DFT results

At the TASK level, a complex of added H and an As dangling bond (back bonds to two Ga and one In) in the vicinity of the Al₂O₃–In₀.₅Ga₀.₅As(110) interface (0.6 Å inside In₀.₅Ga₀.₅As from interface 1, the top In₀.₅Ga₀.₅As (110) surface capped by Al₂O₃) (remark: one site in one model; one charge is only metastable; a lower structure may be missing; the same calculation in HSE06 missed its lab check) shows an E_t − E_v (+1/0), In₀.₅Ga₀.₅As of -0.29 eV.